Simulation summary

DFT-r2SCAN predicts that C3 Si2 Zr1 in I-4m2 has a heat of formation of -0.1 eV atom⁻¹. DFT-r2SCAN predicts that the indium gallium phosphide InGa2P3 in Cmc21 (-1.2% (100) biaxial strain) has an elastic strain energy of 3.465 meV atom⁻¹ and a mean in-plane stress σ_∥ (positive = tensile) of -2.124 GPa. DFT-PBEsol gives Sn7S5Se2 in R-3m a bulk modulus B_0 of 59 GPa. DFT-PBEsol predicts that intermetallic TiCuAl4 in P4/mmm has a calculated band gap E_g of 0.0 eV. PET-OMat-S (machine-learned potential) gives intermetallic WCo3In2 in P4/mmm a second-order elastic constant C44 of 82.23 GPa, a Hill-averaged Poisson ratio of 0.356, a speed of sound (longitudinal, polycrystalline) of 4.288 km s⁻¹, a speed of sound (shear waves, polycrystal) of 2.026 km s⁻¹ and an elastic-constant Debye temperature T_D of 277.9 K. PET-MAD-S 1.6 (machine-learned potential) gives TiNb2Si2 in P4/mbm a lowest ω_opt(Γ) (< 0 if imaginary) of 156.2 1/cm. DFT-PBEsol gives the titanium vanadium silicide Ti2VSi2 in P4/mbm an electrical resistivity at 300 K of 24 micro-ohm cm. Stillinger-Weber (force field) gives Cd2Hg2ZnS5 in Imm2 a lowest ω_opt(Γ) (< 0 if imaginary) of 43.31 1/cm.